Simulation summary

At the vdW-DF-cx level, NiAu4 intermetallic (I4/mmm) shows a ΔH_f of 0.04 eV/atom.
At the MS0 level, tungsten vanadium selenide (W3VSe8) (P-6m2) (remark: doubtful: it includes the strain energy of another functional's geometry) shows a ΔH_f of -0.55 eV/atom.